Simulation summary

Q: What does ωB97M-V/SMD//B3LYP-D4 give for the aqueous SiF<sub>3</sub>-NHBH<sub>2</sub> + HF reaction (Si–N cleavage, SiBN cluster model) (with 3 extra explicit water molecules and 1 M etchant, via an associative route) (remark: this method missed its lab check; the change with temperature is unreliable; ωB97M-V's Si-N barriers are far below those from measured etch rates)?
A: The Gibbs energy barrier at 80 °C (largest rise from the reactants or any minimum reached first) is 53.2 kJ/mol and the log10 of the Eyring rate per bond in s⁻¹ (80 °C, 1 mol/L of etchant) is 5.0.

Q: What does HSE06 + one-dimensional multiphonon theory give for C incorporated on the N sublattice (CN) in h-boron nitride (net magnetization 1 μB (q = 0), 0 μB (q = -1)) (remark: from an extrapolated curve; other routes probably dominate; such values missed their lab check badly, and real capture can be far faster)?
A: The direct multiphonon capture cross-section at 300 K (hole capture at charge -1) is 2.1e-20 cm², the direct multiphonon capture cross-section at 150 K (hole capture at charge -1) is 3.9e-20 cm², the direct multiphonon capture cross-section at 450 K (hole capture at charge -1) is 1.9e-20 cm², the direct multiphonon capture coefficient at 300 K (hole capture at charge -1) is 1.6e-13 cm³/s and the activation energy of the capture cross-section near 300 K (hole capture at charge -1) is -0.02 eV.

Task: estimate the optB88-vdW//rev-vdW-DF2 result for the reaction Ru(C2H5)Cp(CO)2* → Ru(C2H5)(CO)2* + (Cp)* on Ru(0001) precovered with 5.0 O per nm² (surface cell area 1.59 nm²) (remark: the same calculation in rev-vdW-DF2 missed its lab check on clean surfaces' barriers; the barrier may be too high, as the path starts above the reactants' lowest state; DFT didn't follow the whole path; the clean surface's value is doubtful).
Answer: energy of the transition state less that on the clean surface, both relative to the gas 1.09 eV

Task: estimate the r2SCAN+rVV10 result for the reaction In-O + HF → In-F + H-O of one molecule with one In-O bond in non-crystalline InGaZnO<sub>4</sub> (at one 2.1 Å bond picked for a low product, with the attacked In bonded to 5 O, and the leaving O to 2 In and 2 Zn at angles of 101°, 119° and 128° to the bond) (remark: a learned potential made the glass).
Answer: calculated gap of the cell at Γ (before the molecule comes) 1.43 eV

Q: What does HSE06 on r2SCAN geometries give for an H atom (neighbours Ga at 1.59 Å (which has 4 O); nearest O at 2.40 and 2.53 Å) at interstitial H (charge -1; as H on metal; nearest metals Ga at 1.6 Å, Ga at 2.5 Å, Zn at 2.6 Å, Ga at 2.9 Å and Ga at 3.1 Å) in a-GaZnO (Ga:Zn = 2:1) (remark: such values missed their lab check, which had only other elements; a learned potential made the glass; usually not the lowest form at this charge)?
A: The quadrupole coupling C_Q of ²H is 0.065 MHz and the field-gradient asymmetry η is 0.08.

Q: What does ωB97X-D3(BJ) give for gaseous Si(GeH3)(NMe2)3⁺ (doublet, cation of: tris(dimethylamino)(germyl)silane)?
A: The Hirshfeld charge on the Si atom is 0.43 e, the Hirshfeld charge on the germyl ligand is 0.22 e, the Hirshfeld charge on each dimethylamido ligand is 0.12 e, the Hirshfeld spin population on the Si atom is 0.10, the Hirshfeld spin population on the germyl ligand is 0.40 and the Hirshfeld spin population on each dimethylamido ligand is 0.16.

Q: What does rev-vdW-DF2//r2SCAN+rVV10 give for HBr on GaN(10-10) with every top Ga capped by one NH<sub>2</sub> and every top N capped by one H (associative (non-dissociative) adsorption at 1.01 nm⁻²) (remark: not checked against measurements; at best metastable, as a reacted form is lower in r2SCAN+rVV10)?
A: The adsorption energy (negative if bound) is -0.23 eV.

Task: estimate the HSE06 on r2SCAN+rVV10 geometries result for a 4-layer stack of GaSe in AbbA CaaC BccB CbbC stacking (stacking sequence read from the bottom up, capital letters denote anions) (remark: not checked against measurements).
Answer: share of the conduction band minimum on layer 1 from the bottom 17 %, share of the conduction band minimum on layer 2 from the bottom 30 %, share of the conduction band minimum on layer 3 from the bottom 32 % and share of the conduction band minimum on layer 4 from the bottom 20 %

Q: What does rev-vdW-DF2 give for the dissociation of adsorbed Rh(cyclo[CCH<sub>2</sub>CH<sub>2</sub>CHCHCH<sub>2</sub>CH<sub>2</sub>CH]) into adsorbed Rh and adsorbed cyclo[CCH<sub>2</sub>CH<sub>2</sub>CHCHCH<sub>2</sub>CH<sub>2</sub>CH] on Rh(211) precovered with 15.0 O per square nanometre (surface cell area 1.07 nm²) (remark: this method missed its lab check on clean surfaces' barriers; the surface itself rearranges; the search may have missed a lower arrangement of the layer; a lower path may have been missed; only an estimate, as no saddle converged)?
A: The activation barrier from the adsorbed reactant is 1.54 eV.

Q: What does LC-ωPBE-D3(BJ)/SMD//B3LYP-D4 give for Si-Si bond oxidation in an aqueous medium with HO<sub>2</sub>⁻ as the oxidant (silicon represented by a SiH(SiH<sub>3</sub>)<sub>2</sub>-SiH<sub>3</sub> cluster) (1 M etchant, +2 explicit H2O, multi-step oxidation) (remark: this method missed its lab check; the change with temperature is unreliable)?
A: The log10 of the Eyring rate per bond in s⁻¹ (80 °C, 1 mol/L of etchant) is -1.1.

Q: What does HSE06 on r2SCAN geometries give for an H atom (neighbours In at 1.89 Å (which has 4 O), In at 1.96 Å (5 O); nearest O at 2.51 and 2.66 Å) at an O vacancy holding two H (charge 0; as two H on metals; the missing O was bonded to 3 In and 1 Zn; nearest metals In at 2.0 Å, Zn at 2.1 Å, In at 2.2 Å, In at 2.3 Å and Zn at 3.6 Å) in amorphous InGaZnO_x (In/Ga/Zn molar ratio 2/1/2) (remark: such values missed their lab check, which had only other elements; a learned potential made the glass)?
A: The quadrupole coupling C_Q of ²H is 0.052 MHz and the field-gradient asymmetry η is 0.39.

Q: What does harmonic transition-state theory on RPBE//rev-vdW-DF2 give for the reaction Si2H6* → 2 SiH3* on Mo(110) precovered with 7.1 F per nm² (1.12 nm² cell) (remark: the layer rearranges into a higher form than its reference, and a lower one may exist; an adsorbed state may be short-lived; no saddle, and the path may rise further)?
A: The log10 of the backward rate constant in s⁻¹ (300 °C, per site at unit coverages) is 13.1.

Q: What does r2SCAN+rVV10 give for the reaction O-H* + GeCl4 → O-GeCl3* + HCl (first ligand exchange) on hydroxylated α-Al2O3(0001), with 15.3 bridging OH per nm² (1.37 nm² cell) (remark: not checked against measurements)?
A: The adsorption energy before reaction (negative if bound) is -0.50 eV, the reaction energy (from the separated reactants to the separated products) is 0.10 eV and the reaction energy (from the separated reactants to the separated products, at the best site found) is -0.25 eV.

Task: estimate the RPBE on r2SCAN geometries result for Cr migration by the vacancy mechanism in ScAl in Pm-3m (on Al's site, paired with a vacancy of Al) (remark: not checked against measurements).
Answer: solute-vacancy binding energy (positive if they attract) -0.05 eV

Task: estimate the r2SCAN with semicore states result for an In atom (bonded to 6 O at 2.11 to 2.39 Å) in amorphous InGaZnO_x (In/Ga/Zn molar ratio 2/3/1) (defect-free, melt-quenched sample 8) (remark: such values missed their lab check, which had only other elements; a learned potential made the glass; the sign means little, as η is near 1).
Answer: quadrupole coupling C_Q of ¹¹⁵In 158 MHz

Task: estimate the DFT (r2SCAN) result for the recoil ejection of Cl from the surface of rearranged form of bare β-Ga2O3(010), then modified (O replaced by 2 Cl: 0.7 per nm²) (PKA: outermost Cl with 2 Cl–Ga bonds to the surface, direction: outward normal, cell: 1.37 nm², temperature: 0 K) (remark: not checked against measurements).
Answer: frozen-atom removal energy (to take neutral Cl far away with every atom frozen) 4.64 eV

Task: estimate the PBEsol (partly with r2SCAN force constants) + T-matrix and Boltzmann transport result for Rh incorporated on the C sublattice (RhC) in 4H-silicon carbide (4H structure, rhodium relaxes away from the quasi-cubic carbon site, net charge -1, 1 × 10^20 defects/cm^3, ignoring scattering by free carriers) (remark: the same calculation in r2SCAN missed its lab check on dopants that give free carriers; from a small supercell, whose images affect the defect strongly).
Answer: mean phonon-defect scattering rate from the mass change alone (2 THz) 1.1 ns⁻¹, mean phonon-defect scattering rate from the mass change alone (3 THz) 8.6 ns⁻¹, mean phonon-defect scattering rate from the mass change alone (4 THz) 59 ns⁻¹, mean phonon-defect scattering rate from the mass change alone (6 THz) 290 ns⁻¹, mean phonon-defect scattering rate from the mass change alone (8 THz) 74 ns⁻¹ and mean phonon-defect scattering rate from the mass change alone (12 THz) 76 ns⁻¹

Task: estimate the ωB97X-D3(BJ) result for the prereaction complex for gas-phase formation of Al(NH<sub>2</sub>)<sub>3</sub> and C<sub>2</sub>H<sub>6</sub> from Al(C<sub>2</sub>H<sub>5</sub>)(NH<sub>2</sub>)<sub>2</sub> and NH<sub>3</sub> by protonolysis (multiplicity: singlet).
Answer: Al-C distance (bond that the reaction breaks) 1.97 Å, Al-C Mayer bond order (bond that the reaction breaks) 1.00, H-N distance (bond that the reaction breaks) 1.01 Å, H-N Mayer bond order (bond that the reaction breaks) 0.96, Al-N distance (bond that the reaction forms) 2.08 Å and Al-N Mayer bond order (bond that the reaction forms) 0.49

Task: estimate the DFT (r2SCAN) result for wurtzite CdS (P63mc) with Cl on 6.25% of the S sites (1.2×10²¹ cm⁻³) (periodic array of neutral dopants, at the undoped r2SCAN+rVV10 lattice, no spin-orbit coupling) (remark: not checked against measurements).
Answer: Fermi level above the conduction band edge (undoped host with as many electrons in rigid bands) 1.348 eV and density of states at the Fermi level (undoped host with as many electrons in rigid bands) 2.3e+21 per eV per cm³

Task: estimate the PBEsol on r2SCAN geometries result for Y on Si's site in RhSi in Pnma (rich limits set by the pure elements or spontaneous vacancies, ignoring other compounds) (remark: not checked against measurements).
Answer: solution energy (Rh-rich, Y from bulk Y) 0.41 eV and solution energy (Si-rich, Y from bulk Y) 2.18 eV

Task: estimate the DFT (PBEsol) result for a free-standing 0.59 nm diameter [100] nanowire of Ni in Fm-3m (9 atoms per repeat) (remark: not checked against measurements).
Answer: excess energy over the bulk crystal (0 K) 1.320 eV/atom and excess energy per nominal surface area (0 K) 2.99 J/m²

Task: estimate the CCSD(T) with measured sublimation enthalpies and rev-vdW-DF2's formation energy of the solid result for the reaction Ti(N(CH3)2)3Cp(g) + 1/2 Si2Cl6(g) → TiSi(s) + 4 C2H4(g) + 3 HCN(g) + 1/2 H2(g) + 3 HCl(g).
Answer: reaction enthalpy at 298 K 8.36 eV

Q: What does hybrid DFT (HSE06) give for N on O's site with added F near the interface of amorphous HfO2 on amorphous In2O3 (0.6 Å into the amorphous In2O3 from interface 1) (remark: one site in one model; includes a wider rearrangement of the stack; an unsure charge correction; the defect moves or rebonds away from this site; its depth differs with its charge; not checked against measurements)?
A: The passivation reaction energy (negative if exothermic) exchanging atoms with F2 molecules (Fermi level at mid-gap of amorphous In2O3) is -2.32 eV and the passivation reaction energy (negative if exothermic) from HF, releasing 1/2 H2 (Fermi level at mid-gap of amorphous In2O3) is 0.59 eV.

Task: estimate the r2SCAN ΔSCF on r2SCAN+rVV10 geometries result for a C atom (in a molecule with no bond to the surface; bonded to 3 H and Ga; C-Ga 1.92 Å) of intact adsorbed GaMe3 on bare (10-10)-oriented β-Si<sub>3</sub>N<sub>4</sub> surface (surface coverage 0.76 nm⁻²) (remark: not checked against measurements; partly dissociated, with a bond stretched by over 18%; at best metastable, as a reacted form is lower).
Answer: initial-state part of the C 1s shift (relative to C bonded to 3 H and Ga in gaseous GaMe3) 3.56 eV